Calculated properties

* non-crystalline InGaZnO4 formed by cooling at 3 kelvin per picosecond, Ga atom (bonded to 5 O; 2.83 Å from the defect) at interstitial H (charge -1; as a hydroxyl; nearest metals In at 2.3 Å, Ga at 2.5 Å, In at 2.5 Å, Ga at 2.8 Å and Zn at 3.0 Å): LAK on r2SCAN geometries (remark: such values missed their lab check; a learned potential made the glass; metals trap two of the electrons, and in HSE06 such forms are almost never as stable as charge +1) ⁷¹Ga NMR quadrupolar coupling parameter C_Q 26.5 MHz